Computed values

ωB97X-D3(BJ) predicts that gaseous PFCl (name: chlorofluorophosphorus) has a P–F distance of 1.593 Å, a P–Cl distance of 2.026 Å and an angle Cl-P-F of 100 degrees.

B3LYP-D4/C-PCM gives the second transition state in the aqueous cleavage of the P-F bond of [PH(O)2-F]⁻ by acid hydrolysis with H3O⁺ (3 further explicit waters, etchant at 1 mol/L, associative path; at this point: H transfer) a r(P–F_leaving) of 1.791 Å and an imaginary-mode frequency νi (magnitude) of 138 cm-1.

ωB97X-D3(BJ) predicts that gaseous PF4⁺ (singlet, cation of: phosphorus tetrafluoride) has a distance from the phosphorus centre to a ligand fluorine atom of 1.486 Å and an angle F-P-F of 109 degrees.

ωB97X-D3(BJ) predicts that gaseous PF2⁺ (singlet, cation of: phosphorus difluoride) has a distance from the phosphorus centre to a ligand fluorine atom of 1.507 Å and an angle F-P-F of 103 degrees.